First-principles data

PBEsol predicts that a (100) film of C2 Co1 Sc1 (thickness ≈ 12 Å, Ir substituted for the outermost Co) has a mean nearest-neighbor separation of 1.738 Å, a thickness d from the bottommost to the topmost atom of 10.33 Å and a substituent–host nearest-neighbor distance in the film of 2.021 Å.
rVV10 gives Sb substituting for Se in 2H-TaSe2 (P63/mmc) (6.25% Sb) (remark: doubtful: the cells may differ in a second way, such as a distortion that only some of them made, so their differences needn't come from the stated change) a density of electronic states g(E) within roughly 0.4 eV on either side of the Fermi level of 0.703 states/eV per atom.